{"compound": "GaVO4", "space_group": "F-43m", "method": "HSE06", "lowest zone-centre optic mode frequency (negative when imaginary) [cm-1]": -47.59}
{"compound": "Sr3La2O6", "space_group": "No. 139", "method": "SevenNet-0 (machine-learned potential)", "lowest zone-centre optic mode frequency (negative when imaginary) [cm-1]": -147.9}
{"compound": "Hf4SnPbAs6", "space_group": "No. 121", "system": "in the Hf4PbGeAs6 lattice", "method": "r2SCAN", "lowest zone-centre optic mode frequency (negative when imaginary) [cm-1]": 51.36}
{"compound": "CuC2N2Se2", "space_group": "No. 2", "method": "rVV10", "lowest zone-centre optic mode frequency (negative when imaginary) [cm-1]": 44.74}
{"compound": "ScPt2Zn3", "space_group": "No. 191", "system": "biaxially strained by +1% in the (0001) plane, cell otherwise fixed", "method": "PBEsol", "lowest zone-centre optic mode frequency (negative when imaginary) [cm-1]": 40.75}
{"compound": "FeB-type TiSi", "space_group": "No. 62", "system": "-0.5% isotropic strain within the (001) plane", "method": "SevenNet-l3i5 (machine-learned potential)", "lowest zone-centre optic mode frequency (negative when imaginary) [cm-1]": 156.2}
{"compound": "TiIrHgAl", "space_group": "F-43m", "method": "PBEsol", "lowest zone-centre optic mode frequency (negative when imaginary) [cm-1]": 63.23}
{"compound": "Nb2Ru3Co", "space_group": "R-3m", "system": "on the lattice of Nb2Fe3Co", "method": "MACE-MPA-0 (machine-learned potential)", "lowest zone-centre optic mode frequency (negative when imaginary) [cm-1]": -47.26}
{"compound": "LaScPt2Zn", "space_group": "No. 119", "method": "PET-OMAD-S (machine-learned potential)", "lowest zone-centre optic mode frequency (negative when imaginary) [cm-1]": 65.29}
{"compound": "K2TeBr3Cl3", "space_group": "No. 8", "system": "in the Rb2TeBr3Cl3 lattice", "method": "r2SCAN", "lowest zone-centre optic mode frequency (negative when imaginary) [cm-1]": -27.50, "average electronic part of the relative permittivity": 3.336, "mean long-wavelength refractive index": 1.826}
{"compound": "Mg2SnS3O", "space_group": "No. 8", "method": "r2SCAN+D3(BJ)", "lowest zone-centre optic mode frequency (negative when imaginary) [cm-1]": 83.11}
{"compound": "TiZnIn2", "space_group": "No. 123", "method": "PET-OMAD-S (machine-learned potential)", "lowest zone-centre optic mode frequency (negative when imaginary) [cm-1]": 97.16}
{"compound": "L12 PtPd3", "space_group": "No. 221", "system": "biaxially strained by -3% in the (001) plane, cell otherwise fixed", "method": "optB86b-vdW", "lowest zone-centre optic mode frequency (negative when imaginary) [cm-1]": 148.8}
{"compound": "Mg3N2", "space_group": "No. 167", "system": "P = 4 GPa", "method": "PBEsol", "lowest zone-centre optic mode frequency (negative when imaginary) [cm-1]": 225.0, "isotropic average of the lattice thermal conductivity tensor at room temperature [W/m-K]": 17.10, "phonon thermal conductivity perpendicular to the c-axis at room temperature [W/m-K]": 16.65, "c-axis component of the lattice thermal conductivity tensor at room temperature [W/m-K]": 17.99, "Tr(κL)/3 at room temperature with zero isotopic mass variance [W/m-K]": 17.86}
{"compound": "BaPtAs2O8", "space_group": "No. 12", "method": "PBEsol", "lowest zone-centre optic mode frequency (negative when imaginary) [cm-1]": 45.69, "average electronic part of the relative permittivity": 4.141, "mean long-wavelength refractive index": 2.035}
{"compound": "Y2Ni2Te", "space_group": "No. 187", "system": "-2% isotropic strain within the (0001) plane", "method": "r2SCAN", "lowest zone-centre optic mode frequency (negative when imaginary) [cm-1]": 87.71}